Relaxed structures from a DFT study of interstitial Ni at the Si core of the Frank partial of vacancy type in SiC (P63mc)

They can include metastable forms and reference structures, such as a clean host or a free molecule. Learned potentials proposed many of the starting structures, and made any amorphous part.

The defect in the dipole's cell (C360NiSi360), relaxed in r2SCAN:
721
Lattice="15.9459 -19.0004 0.0069 16.0182 19.0004 0.1043 0 0 12.3107" pbc="T T T"
Si 21.266 -10.88 0.05
C 15.931 -9.075 0.033
C 21.25 -8.99 0.058
Si 19.466 -8.44 0.051
Si 24.796 -8.024 0.074
C 19.464 -6.557 0.07
C 14.183 -6.492 0.051
C 24.797 -6.148 0.07
Si 15.967 -5.935 0.067
Si 21.216 -5.88 0.072
C 16.008 -4.064 0.099
C 21.208 -4.026 0.084
C 10.697 -3.712 0.069
Si 17.768 -3.444 0.101
Si 12.534 -3.339 0.101
C 17.835 -1.569 0.132
Si 16.1 -0.936 0.149
Si 21.207 -0.936 0.072
C 8.986 2.868 0.122
C 19.472 3.421 0.136
Si 21.236 3.983 0.125
Si 16.021 4.059 0.145
C 10.687 5.611 0.117
Si 7.121 5.752 0.07
C 21.273 5.841 0.104
C 16.006 5.932 0.119
Si 12.455 6.382 0.118
Si 17.767 6.57 0.111
C 7.129 7.66 0.069
C 12.466 8.261 0.099
C 17.767 8.461 0.091
Si 10.658 8.693 0.091
Si 15.99 9.08 0.093
C 10.66 10.577 0.073
C 12.675 -1.513 0.181
Si 10.967 -0.869 0.232
C 16.102 0.93 0.18
C 21.154 0.9 0.186
Si 14.369 1.552 0.201
Si 19.458 1.551 0.164
C 14.283 3.412 0.158
Si 10.728 3.751 0.154
C 11.032 0.919 0.291
Si 9.213 1.026 0.4
Si 6.357 0.228 1.23
C 7.992 -3.323 1.413
Si 4.459 -2.308 1.428
C 4.499 -0.359 1.356
Ni 25.578 -0.376 1.387
Si 0.816 0.327 1.445
C 16.805 -16.748 1.485
C 18.628 -14.197 1.528
C 13.263 -14.015 1.516
Si 15.054 -13.475 1.525
C 15.051 -11.562 1.55
C 9.729 -11.114 1.527
Si 13.29 -10.824 1.543
C 7.942 -8.398 1.508
Si 11.509 -8.154 1.544
C 6.161 -5.682 1.484
Si 7.965 -5.231 1.469
C 2.632 -2.904 1.458
C 23.766 0.739 1.471
C 6.353 2.287 1.486
Si 2.679 2.881 1.48
Si 20.414 -13.515 1.554
C 20.405 -11.585 1.579
Si 18.61 -10.997 1.567
C 18.593 -9.099 1.584
C 13.262 -8.933 1.559
C 23.924 -8.737 1.606
Si 16.823 -8.46 1.579
Si 22.123 -8.289 1.598
C 16.829 -6.572 1.603
C 22.125 -6.411 1.609
C 11.509 -6.271 1.56
Si 18.593 -5.944 1.611
Si 13.327 -5.836 1.593
Si 23.881 -5.646 1.602
C 18.618 -4.071 1.636
C 13.381 -3.987 1.636
C 23.864 -3.784 1.598
Si 15.163 -3.422 1.645
Si 20.366 -3.421 1.635
Si 9.808 -3.014 1.611
C 29.121 -2.919 1.591
Si 25.545 -2.75 1.594
Si 23.62 -1.084 1.562
C 30.934 -0.297 1.57
Si 27.442 0.585 1.65
C 27.444 2.576 1.596
Si 29.245 3.059 1.597
Si 8.037 3.312 1.635
Si 23.894 3.741 1.583
C 8.031 5.224 1.621
C 23.937 5.603 1.605
Si 25.756 5.986 1.614
Si 9.776 6.105 1.648
Si 20.415 6.498 1.641
C 9.797 7.99 1.631
Si 7.982 8.383 1.61
C 15.12 8.427 1.635
C 20.417 8.381 1.624
Si 23.994 8.71 1.616
Si 13.326 8.95 1.634
Si 18.655 9.073 1.627
C 13.317 10.851 1.615
C 18.641 10.971 1.612
Si 11.509 11.317 1.609
Si 22.2 11.407 1.608
Si 16.858 11.633 1.611
C 11.495 13.236 1.599
C 16.843 13.555 1.595
Si 13.22 14.102 1.596
Si 18.64 14.171 1.587
Si 14.988 16.762 1.577
C 15.253 -1.556 1.688
C 20.433 -1.554 1.666
Si 13.529 -0.916 1.718
Si 18.682 -0.942 1.678
C 18.671 0.924 1.727
Si 22.069 1.458 1.696
Si 16.936 1.561 1.72
C 11.672 3.324 1.704
C 22.097 3.31 1.654
C 16.885 3.438 1.686
Si 13.401 3.994 1.693
Si 18.632 4.053 1.677
C 13.368 5.846 1.661
C 18.638 5.927 1.653
Si 15.121 6.54 1.655
C 9.939 -1.18 1.8
C 13.552 0.926 1.75
Si 11.815 1.509 1.805
C 8.756 -0.07 2.049
C 7.279 -0.563 2.618
Si 7.176 -2.515 2.907
Si 3.578 0.305 2.93
Si 24.945 1.177 2.863
C 14.086 -16.677 3.033
Si 15.904 -16.088 3.033
Si 8.843 -7.858 3.046
C 8.825 -5.958 3.025
Si 5.311 -4.953 3.016
C 5.344 -3.008 2.977
C 1.739 -0.323 2.975
C 3.598 2.239 3.011
Si 5.411 2.91 3.034
C 15.932 -14.164 3.06
Si 17.726 -13.551 3.072
Si 12.403 -13.29 3.058
C 17.723 -11.635 3.1
C 12.39 -11.381 3.079
Si 15.947 -10.967 3.095
Si 21.267 -10.879 3.124
Si 10.637 -10.578 3.068
C 15.932 -9.074 3.114
C 21.251 -8.989 3.129
C 10.596 -8.687 3.076
Si 14.173 -8.369 3.105
Si 19.467 -8.438 3.128
Si 24.797 -8.022 3.14
C 19.467 -6.554 3.147
C 14.184 -6.492 3.129
C 24.798 -6.144 3.137
Si 15.968 -5.934 3.146
Si 10.652 -5.577 3.099
Si 26.519 -5.226 3.136
C 10.697 -3.712 3.146
C 26.494 -3.286 3.133
Si 28.194 -2.306 3.138
Si 30.058 0.366 3.142
C 24.762 3.015 3.093
Si 26.604 3.353 3.138
C 5.39 4.874 3.086
Si 7.121 5.752 3.148
Si 23.082 6.305 3.144
C 7.129 7.661 3.146
C 10.66 10.578 3.148
C 21.304 10.837 3.148
Si 19.538 11.581 3.147
C 14.15 13.501 3.137
C 19.528 13.502 3.129
Si 15.932 14.19 3.132
C 15.914 16.119 3.117
Si 17.737 16.751 3.101
Si 21.22 -5.876 3.152
C 16.009 -4.064 3.178
C 21.22 -4.02 3.17
Si 17.77 -3.444 3.182
Si 22.956 -3.359 3.168
Si 12.534 -3.339 3.179
C 17.839 -1.57 3.218
C 23 -1.51 3.219
Si 16.103 -0.938 3.229
Si 21.263 -0.937 3.244
C 28.248 -0.247 3.172
C 8.985 2.868 3.199
C 14.285 3.412 3.235
C 19.495 3.414 3.215
Si 10.728 3.751 3.231
Si 21.261 3.961 3.2
Si 16.023 4.058 3.222
C 26.621 5.256 3.155
C 10.687 5.611 3.194
C 21.282 5.826 3.175
C 16.006 5.931 3.197
Si 12.454 6.382 3.196
Si 17.768 6.569 3.188
C 23.079 8.184 3.152
C 12.465 8.262 3.176
C 17.766 8.461 3.169
Si 10.658 8.694 3.168
Si 21.323 8.945 3.158
Si 15.99 9.08 3.17
C 15.974 10.983 3.153
Si 14.174 11.56 3.151
C 12.674 -1.513 3.258
Si 10.966 -0.869 3.31
C 16.106 0.928 3.258
C 21.323 0.904 3.304
Si 19.549 1.547 3.263
Si 14.373 1.551 3.278
C 11.031 0.919 3.369
Si 9.213 1.026 3.477
Si 6.357 0.228 4.309
C 4.499 -0.359 4.436
Si 7.964 -5.231 4.546
C 7.991 -3.324 4.49
C 2.633 -2.904 4.537
Si 4.459 -2.309 4.507
Si 0.827 0.324 4.536
C 25.341 0.395 4.52
C 16.806 -16.75 4.567
C 18.629 -14.198 4.608
C 13.247 -14.036 4.594
Si 15.045 -13.486 4.603
Si 20.414 -13.515 4.632
C 15.046 -11.569 4.628
C 9.732 -11.109 4.605
Si 18.61 -10.996 4.646
Si 13.289 -10.824 4.623
C 13.262 -8.933 4.638
C 7.942 -8.398 4.584
Si 11.508 -8.154 4.622
C 11.509 -6.272 4.638
C 6.161 -5.682 4.561
Si 24.203 -1.122 4.626
Si 27.278 0.508 4.64
C 6.353 2.286 4.564
Si 2.68 2.88 4.561
C 20.405 -11.585 4.656
C 18.595 -9.098 4.662
C 23.925 -8.738 4.68
Si 16.825 -8.459 4.659
Si 22.115 -8.306 4.677
C 16.832 -6.571 4.682
C 22.11 -6.44 4.688
Si 18.596 -5.943 4.69
Si 13.327 -5.837 4.671
Si 23.863 -5.721 4.688
C 18.622 -4.071 4.715
C 13.381 -3.987 4.714
C 23.837 -3.911 4.691
Si 15.162 -3.422 4.722
Si 20.368 -3.415 4.718
Si 9.807 -3.014 4.689
Si 25.484 -2.976 4.671
C 29.129 -2.93 4.676
C 30.961 -0.303 4.671
C 27.398 2.515 4.672
Si 29.219 3.027 4.678
Si 8.036 3.312 4.713
C 22.112 3.335 4.744
Si 23.909 3.753 4.652
C 8.031 5.223 4.699
C 23.947 5.611 4.665
C 13.367 5.845 4.738
C 18.641 5.925 4.727
Si 25.763 5.995 4.694
Si 9.776 6.104 4.725
Si 15.121 6.54 4.732
Si 20.418 6.493 4.712
C 9.798 7.989 4.709
Si 7.983 8.382 4.686
C 15.12 8.426 4.712
C 20.419 8.378 4.698
Si 23.995 8.711 4.691
Si 13.327 8.949 4.711
Si 18.656 9.071 4.703
C 13.317 10.85 4.692
C 18.642 10.971 4.689
Si 11.508 11.315 4.684
Si 22.2 11.407 4.685
Si 16.858 11.632 4.689
C 11.493 13.236 4.671
C 16.843 13.554 4.674
Si 13.223 14.096 4.675
Si 18.64 14.17 4.665
Si 14.995 16.758 4.661
C 15.252 -1.557 4.766
C 20.426 -1.553 4.77
Si 13.528 -0.917 4.795
Si 18.685 -0.943 4.765
C 13.551 0.926 4.825
C 18.694 0.923 4.792
Si 16.95 1.561 4.787
C 11.672 3.324 4.781
C 16.891 3.437 4.761
Si 13.401 3.994 4.769
Si 18.64 4.049 4.751
C 9.937 -1.18 4.877
Si 11.814 1.509 4.881
Si 22.191 1.49 4.921
C 8.755 -0.07 5.127
C 7.279 -0.564 5.696
Si 7.177 -2.515 5.985
Si 3.58 0.304 6.012
Si 24.496 1.252 5.955
C 14.061 -16.694 6.11
Si 15.891 -16.098 6.11
C 15.923 -14.173 6.138
Si 17.721 -13.556 6.15
Si 12.39 -13.302 6.136
Si 10.637 -10.577 6.147
Si 8.843 -7.858 6.123
C 8.825 -5.958 6.102
Si 5.311 -4.953 6.093
C 5.345 -3.009 6.055
C 1.743 -0.326 6.06
C 3.598 2.237 6.09
Si 5.411 2.909 6.113
C 17.72 -11.638 6.177
C 12.386 -11.389 6.156
Si 15.944 -10.972 6.172
Si 21.266 -10.884 6.204
C 15.931 -9.077 6.191
C 21.249 -8.997 6.21
C 10.596 -8.686 6.155
Si 14.173 -8.37 6.184
Si 19.469 -8.437 6.206
Si 24.799 -8.039 6.225
C 14.184 -6.493 6.207
C 19.471 -6.549 6.225
C 24.8 -6.172 6.224
Si 15.968 -5.934 6.223
Si 21.227 -5.87 6.229
Si 10.651 -5.578 6.176
Si 26.518 -5.256 6.221
C 21.237 -4.004 6.245
C 10.696 -3.713 6.224
Si 22.979 -3.325 6.221
C 26.485 -3.321 6.216
Si 28.169 -2.333 6.208
C 23.137 -1.426 6.2
C 28.103 -0.276 6.192
Si 29.997 0.353 6.195
C 24.716 3.072 6.187
Si 26.561 3.314 6.214
C 5.389 4.874 6.164
C 26.61 5.237 6.229
Si 7.121 5.751 6.225
Si 23.081 6.306 6.216
C 7.129 7.659 6.223
C 23.079 8.185 6.227
C 17.767 8.46 6.245
Si 10.661 8.689 6.245
Si 21.323 8.945 6.233
Si 15.99 9.079 6.247
C 10.664 10.571 6.226
C 21.304 10.837 6.225
C 15.974 10.982 6.231
Si 14.174 11.557 6.229
Si 19.538 11.58 6.224
C 14.149 13.496 6.216
C 19.528 13.501 6.207
Si 15.932 14.187 6.212
C 15.914 16.114 6.2
Si 17.738 16.749 6.182
C 16.009 -4.064 6.255
Si 17.77 -3.443 6.258
Si 12.532 -3.34 6.256
C 17.834 -1.57 6.294
C 12.67 -1.514 6.334
Si 16.101 -0.938 6.305
Si 21.334 -0.923 6.293
C 16.109 0.928 6.325
Si 19.528 1.545 6.346
C 8.985 2.868 6.277
C 14.285 3.412 6.31
C 19.492 3.415 6.292
Si 10.727 3.751 6.308
Si 21.255 3.974 6.279
Si 16.024 4.057 6.296
C 10.687 5.61 6.272
C 21.279 5.836 6.252
C 16.006 5.931 6.272
Si 12.455 6.381 6.273
Si 17.768 6.568 6.262
C 12.468 8.259 6.254
Si 10.964 -0.869 6.386
C 11.03 0.919 6.445
C 21.264 0.907 6.411
Si 14.373 1.551 6.35
Si 9.212 1.026 6.554
Si 6.358 0.227 7.387
C 4.502 -0.36 7.514
C 16.795 -16.755 7.643
C 6.161 -5.682 7.639
Si 7.964 -5.231 7.624
C 7.992 -3.324 7.568
C 2.634 -2.906 7.615
Si 4.46 -2.31 7.585
Si 0.805 0.321 7.606
C 25.26 0.444 7.566
C 6.354 2.286 7.642
Si 2.675 2.877 7.637
C 18.625 -14.201 7.685
C 13.239 -14.044 7.671
Si 15.037 -13.492 7.68
Si 20.412 -13.518 7.71
C 15.043 -11.574 7.705
C 20.403 -11.588 7.734
C 9.731 -11.111 7.682
Si 18.609 -10.998 7.723
Si 13.286 -10.829 7.7
C 18.594 -9.099 7.739
C 13.261 -8.937 7.715
Si 16.824 -8.461 7.736
C 7.942 -8.398 7.661
Si 11.508 -8.154 7.7
C 11.509 -6.272 7.716
Si 13.326 -5.837 7.748
Si 24.205 -1.111 7.717
C 30.909 -0.309 7.734
Si 27.195 0.521 7.694
C 27.374 2.51 7.747
Si 23.88 3.779 7.739
Si 18.64 14.169 7.743
Si 14.978 16.752 7.736
C 23.923 -8.747 7.761
Si 22.116 -8.308 7.754
C 16.832 -6.572 7.759
C 22.111 -6.44 7.765
Si 18.597 -5.942 7.767
Si 23.86 -5.715 7.761
C 18.625 -4.069 7.79
C 13.379 -3.988 7.79
C 23.831 -3.896 7.759
Si 15.159 -3.422 7.798
Si 20.375 -3.412 7.789
Si 9.808 -3.014 7.766
Si 25.483 -2.973 7.759
C 29.111 -2.933 7.751
C 15.243 -1.557 7.838
C 20.457 -1.552 7.817
Si 18.698 -0.943 7.828
Si 29.198 3.019 7.755
Si 8.037 3.312 7.791
C 22.089 3.348 7.828
C 16.884 3.438 7.836
Si 13.401 3.993 7.845
Si 18.632 4.053 7.825
C 8.031 5.223 7.777
C 23.936 5.628 7.751
C 13.368 5.845 7.815
C 18.638 5.928 7.803
Si 25.757 5.99 7.77
Si 9.778 6.103 7.803
Si 15.122 6.539 7.808
Si 20.414 6.503 7.787
C 9.799 7.987 7.787
Si 7.983 8.377 7.765
C 15.122 8.425 7.79
C 20.417 8.384 7.775
Si 23.994 8.711 7.768
Si 13.328 8.947 7.789
Si 18.655 9.073 7.78
C 13.318 10.847 7.771
C 18.641 10.972 7.766
Si 11.509 11.307 7.765
Si 22.2 11.407 7.762
Si 16.858 11.632 7.767
C 11.493 13.225 7.755
C 16.843 13.553 7.752
Si 13.218 14.092 7.753
Si 13.523 -0.915 7.869
C 13.549 0.927 7.898
C 18.666 0.922 7.867
Si 16.933 1.561 7.863
C 11.671 3.325 7.858
C 9.938 -1.18 7.955
Si 11.813 1.51 7.957
Si 22.145 1.502 7.998
C 8.756 -0.07 8.205
C 7.28 -0.564 8.774
Si 24.456 1.252 9.047
C 5.345 -3.009 9.133
Si 7.177 -2.515 9.063
C 1.735 -0.327 9.128
Si 3.576 0.303 9.085
C 14.05 -16.696 9.185
Si 15.884 -16.101 9.187
C 15.919 -14.176 9.215
Si 17.719 -13.558 9.227
Si 12.384 -13.307 9.214
C 12.383 -11.393 9.234
Si 15.942 -10.974 9.249
Si 10.636 -10.579 9.224
C 10.596 -8.687 9.232
Si 8.842 -7.86 9.202
C 8.825 -5.959 9.18
Si 5.311 -4.954 9.171
C 3.596 2.236 9.166
Si 5.41 2.908 9.189
C 5.389 4.873 9.241
C 17.718 -11.639 9.254
Si 21.265 -10.885 9.281
C 15.93 -9.078 9.267
C 21.249 -8.998 9.287
Si 14.172 -8.372 9.26
Si 19.468 -8.438 9.283
Si 24.799 -8.04 9.3
C 19.47 -6.551 9.303
C 14.183 -6.494 9.284
C 24.798 -6.173 9.296
Si 15.967 -5.935 9.299
Si 21.225 -5.873 9.306
Si 10.651 -5.578 9.254
Si 26.516 -5.258 9.302
C 16.006 -4.065 9.33
C 21.232 -4.008 9.32
C 10.697 -3.713 9.302
Si 17.765 -3.444 9.33
Si 12.533 -3.339 9.334
Si 22.971 -3.327 9.294
C 26.477 -3.325 9.301
Si 28.154 -2.329 9.287
C 23.118 -1.428 9.274
C 28.048 -0.273 9.26
Si 29.968 0.354 9.269
C 24.694 3.073 9.267
Si 26.544 3.309 9.292
C 26.602 5.232 9.308
Si 7.121 5.75 9.304
C 16.006 5.932 9.35
C 21.271 5.85 9.327
Si 23.073 6.32 9.297
Si 17.767 6.57 9.34
C 7.129 7.658 9.302
C 23.076 8.194 9.306
C 12.469 8.258 9.332
C 17.767 8.462 9.323
Si 10.661 8.688 9.324
Si 21.321 8.948 9.312
Si 15.99 9.079 9.325
C 10.664 10.57 9.306
C 21.302 10.838 9.303
C 15.974 10.982 9.309
Si 14.174 11.557 9.307
Si 19.537 11.581 9.302
C 14.148 13.496 9.293
C 19.528 13.501 9.285
Si 15.931 14.187 9.288
C 15.911 16.115 9.272
Si 17.735 16.748 9.256
C 17.822 -1.572 9.351
C 12.673 -1.513 9.413
Si 16.093 -0.936 9.373
Si 21.314 -0.927 9.358
C 16.092 0.929 9.4
Si 19.491 1.548 9.413
Si 14.364 1.552 9.426
C 8.986 2.868 9.355
C 14.281 3.413 9.388
C 19.475 3.42 9.368
Si 10.728 3.751 9.386
Si 21.231 3.994 9.354
Si 16.02 4.059 9.373
C 10.688 5.61 9.35
Si 12.456 6.38 9.351
Si 10.966 -0.869 9.465
C 11.032 0.92 9.523
C 21.216 0.905 9.47
Si 9.213 1.026 9.632
Si 6.357 0.228 10.463
C 7.992 -3.324 10.646
C 4.499 -0.36 10.589
C 16.799 -16.753 10.716
C 13.237 -14.045 10.749
C 7.941 -8.399 10.741
C 6.161 -5.682 10.717
Si 7.965 -5.231 10.702
C 2.632 -2.905 10.691
Si 4.459 -2.309 10.662
Si 0.809 0.323 10.675
C 25.218 0.428 10.7
C 6.353 2.286 10.719
Si 2.676 2.878 10.712
C 18.626 -14.2 10.761
Si 15.037 -13.492 10.758
Si 20.413 -13.516 10.787
C 15.042 -11.573 10.783
C 20.404 -11.586 10.812
C 9.731 -11.111 10.76
Si 18.609 -10.998 10.799
Si 13.285 -10.829 10.777
C 18.594 -9.099 10.816
C 13.261 -8.936 10.792
C 23.924 -8.74 10.841
Si 16.823 -8.461 10.812
Si 22.115 -8.307 10.831
Si 11.508 -8.155 10.777
C 16.829 -6.573 10.835
C 22.108 -6.442 10.842
C 11.509 -6.272 10.793
Si 18.592 -5.946 10.844
Si 13.327 -5.836 10.825
Si 23.86 -5.722 10.832
C 23.829 -3.912 10.827
Si 9.808 -3.014 10.844
Si 25.473 -2.974 10.845
C 29.117 -2.927 10.822
Si 24.159 -1.13 10.812
C 30.921 -0.305 10.796
Si 27.181 0.528 10.801
C 27.369 2.506 10.824
Si 29.197 3.019 10.832
Si 23.866 3.796 10.811
C 23.931 5.639 10.828
Si 25.756 5.99 10.85
Si 7.983 8.381 10.844
Si 23.993 8.71 10.849
C 13.317 10.849 10.849
C 18.641 10.972 10.845
Si 11.508 11.312 10.845
Si 22.2 11.407 10.841
Si 16.858 11.632 10.844
C 11.492 13.231 10.837
C 16.842 13.554 10.829
Si 13.219 14.097 10.829
Si 18.64 14.17 10.82
Si 14.982 16.756 10.808
C 18.612 -4.076 10.865
C 13.381 -3.987 10.868
Si 15.162 -3.421 10.876
Si 20.355 -3.422 10.857
C 15.252 -1.556 10.918
C 20.389 -1.564 10.854
Si 13.528 -0.915 10.949
Si 18.657 -0.941 10.887
C 18.632 0.925 10.935
Si 16.913 1.564 10.937
Si 8.037 3.312 10.869
C 11.671 3.324 10.937
C 16.877 3.441 10.915
C 22.066 3.375 10.891
Si 13.401 3.994 10.925
Si 18.625 4.057 10.905
C 8.032 5.223 10.855
C 13.368 5.845 10.895
C 18.636 5.931 10.883
Si 9.777 6.104 10.881
Si 15.122 6.539 10.887
Si 20.413 6.502 10.871
C 9.798 7.988 10.865
C 15.121 8.426 10.868
C 20.417 8.384 10.856
Si 13.327 8.948 10.867
Si 18.654 9.073 10.859
C 9.939 -1.18 11.033
C 13.551 0.927 10.981
Si 11.814 1.509 11.037
Si 22.07 1.527 11.015
C 8.756 -0.07 11.282
C 7.279 -0.563 11.851
Si 24.247 1.318 12.034
Si 7.177 -2.515 12.14
Si 5.311 -4.953 12.249
C 5.345 -3.008 12.21
C 1.735 -0.325 12.203
Si 3.576 0.305 12.162
C 3.597 2.238 12.242
C 14.071 -16.683 12.258
Si 15.897 -16.093 12.261
C 15.927 -14.169 12.291
Si 17.723 -13.554 12.303
Si 12.388 -13.303 12.293
C 17.721 -11.636 12.331
C 12.384 -11.389 12.312
Si 15.946 -10.969 12.325
Si 10.636 -10.579 12.302
C 10.596 -8.687 12.31
Si 14.172 -8.37 12.337
Si 8.843 -7.859 12.28
C 8.825 -5.958 12.258
Si 10.652 -5.577 12.332
Si 22.936 -3.36 12.345
C 22.939 -1.518 12.251
C 28.134 -0.253 12.315
Si 30.008 0.366 12.335
Si 5.411 2.909 12.267
C 24.701 3.078 12.322
C 5.389 4.874 12.318
C 15.912 16.118 12.348
Si 17.735 16.75 12.333
Si 26.516 -5.234 12.383
C 26.491 -3.3 12.372
Si 28.173 -2.31 12.359
Si 26.553 3.303 12.365
C 26.606 5.23 12.387
Si 23.076 6.307 12.385
C 23.078 8.186 12.388
Si 21.322 8.945 12.393
C 21.303 10.837 12.382
C 15.973 10.983 12.387
Si 14.174 11.56 12.384
Si 19.538 11.581 12.38
C 14.149 13.501 12.37
C 19.528 13.501 12.362
Si 15.931 14.19 12.365
